Relaxed structures from a DFT study of O on N's site next to Ti on Al's site in AlN (P63mc)

They can include metastable forms, forms that only their symmetry keeps from distorting, and reference structures, such as a clean host or a free molecule. Many lattices were held, and may come from another functional. Learned potentials proposed many of the starting structures, and made any amorphous part.

A supercell with the defect (79 Al, 79 N, 1 O and 1 Ti atoms, net moment 2 μB), relaxed in HSE06:
160
Lattice="-12.4285 0 0 6.2142 -5.3817 9.9579 -1.5536 13.4542 0" pbc="T T T"
Al -12.424 1.785 0.002
Al -6.214 1.797 0.004
Al -3.112 1.789 0.008
Al -1.552 4.432 0.004
Al -7.765 4.484 0.001
Al -4.659 4.484 0.002
Al -6.213 7.174 0
Al -3.149 7.203 0.004
Al -4.663 9.874 0.003
Al -12.425 12.557 -0.001
Al -3.108 12.558 0.002
O -12.159 7.334 1.809
N -10.867 -0.91 1.901
N -7.761 -0.885 1.897
N -4.671 -0.894 1.9
N -1.55 -0.905 1.901
N -9.323 1.794 1.902
N -6.219 1.798 1.905
N -3.127 1.754 1.905
N 0.021 1.753 1.9
N -1.559 4.285 1.853
N -10.889 4.5 1.9
N -7.774 4.483 1.904
N -4.665 4.482 1.905
N -9.295 7.184 1.892
N -6.244 7.179 1.898
N -3.272 7.27 1.852
N -1.543 9.845 1.897
N -10.845 9.893 1.893
N -7.763 9.875 1.895
N -4.679 9.902 1.899
Ti -1.538 6.282 2.341
Al -10.865 0.88 2.495
Al -7.767 0.904 2.493
Al -4.675 0.888 2.497
Al -1.554 0.89 2.488
Al -3.12 3.547 2.495
Al -0.003 3.541 2.49
Al -9.324 3.585 2.491
Al -6.216 3.588 2.495
Al -10.794 6.274 2.493
Al -7.762 6.277 2.493
Al -4.694 6.288 2.493
Al -9.302 8.978 2.485
Al -6.213 8.973 2.483
Al -3.143 8.991 2.491
Al 0.042 9.048 2.492
Al -10.857 11.678 2.491
Al -7.769 11.664 2.49
Al -4.671 11.676 2.491
Al -1.552 11.658 2.487
N -9.316 -1.794 4.392
N -6.218 -1.792 4.395
N -3.11 -1.789 4.392
N 0.003 -1.801 4.385
N -7.769 0.899 4.396
N -4.67 0.896 4.402
N -1.553 0.893 4.39
N 1.559 0.892 4.396
N -9.327 3.589 4.392
N -6.219 3.585 4.399
N -3.114 3.578 4.397
N 0.001 3.579 4.389
N -7.774 6.279 4.392
N -4.672 6.277 4.396
N 1.546 6.29 4.368
N -9.318 8.969 4.384
N -6.215 8.971 4.387
N -3.112 8.976 4.391
N 0.007 8.961 4.367
N -1.55 6.28 4.485
Al -7.767 -0.892 4.99
Al -4.662 -0.898 4.982
Al -1.552 -0.901 4.977
Al 1.554 -0.902 4.978
Al -9.321 1.793 4.988
Al -6.219 1.794 4.993
Al -3.107 1.79 4.981
Al 0 1.79 4.978
Al -7.77 4.486 4.979
Al -4.659 4.486 4.979
Al -1.558 4.49 4.976
Al 1.542 4.486 4.973
Al -9.322 7.18 4.981
Al -6.217 7.177 4.981
Al -3.104 7.17 4.976
Al -0.014 7.169 4.997
Al -7.766 9.866 4.977
Al -4.663 9.869 4.979
Al -1.556 9.859 4.974
Al 1.56 9.865 4.978
N -6.215 -3.591 6.875
N -3.109 -3.585 6.88
N 0.005 -3.591 6.874
N 3.108 -3.59 6.872
N -7.768 -0.891 6.896
N -4.659 -0.899 6.88
N -1.551 -0.901 6.878
N 1.552 -0.902 6.872
N -6.219 1.792 6.907
N -3.106 1.789 6.882
N 0.002 1.791 6.876
N 3.113 1.792 6.894
N -7.767 4.488 6.878
N -4.659 4.485 6.883
N -1.552 4.472 6.888
N 1.551 4.492 6.871
N -9.322 7.176 6.878
N -6.218 7.177 6.88
N -3.117 7.184 6.887
N 0.014 7.185 6.893
Al -1.555 6.279 7.444
Al -6.21 -1.8 7.464
Al -3.105 -1.795 7.469
Al 0.002 -1.797 7.468
Al 3.101 -1.798 7.465
Al -7.772 0.896 7.505
Al -4.653 0.891 7.463
Al -1.548 0.893 7.464
Al 1.549 0.891 7.463
Al -6.213 3.599 7.462
Al -3.103 3.586 7.465
Al 0.001 3.586 7.467
Al 3.104 3.596 7.461
Al -7.769 6.282 7.469
Al -4.66 6.284 7.465
Al 1.554 6.282 7.476
Al -6.214 8.97 7.468
Al -3.107 8.971 7.467
Al 0.002 8.972 7.476
Al 3.106 8.97 7.47
N -4.657 -4.488 9.367
N -1.552 -4.478 9.369
N 1.549 -4.482 9.371
N 4.66 -4.484 9.37
N -6.2 -1.806 9.353
N -3.107 -1.793 9.372
N -0.001 -1.794 9.369
N 3.095 -1.804 9.354
N -4.649 0.895 9.371
N -1.55 0.893 9.363
N 1.545 0.888 9.352
N -6.208 3.601 9.37
N -3.104 3.588 9.368
N 0.005 3.586 9.369
N 3.106 3.607 9.35
N -7.767 6.28 9.371
N -4.658 6.285 9.366
N -1.553 6.281 9.357
N 1.553 6.285 9.371
N 4.668 0.901 9.454
Al -6.178 1.816 9.899
Al -3.089 1.797 9.949
Al -4.645 4.5 9.949
Al -1.547 4.491 9.949
Al -3.101 7.181 9.949
Al -3.106 -3.588 9.957
Al -4.664 -0.903 9.952
Al 4.655 4.486 9.95
Al -0.005 7.178 9.955
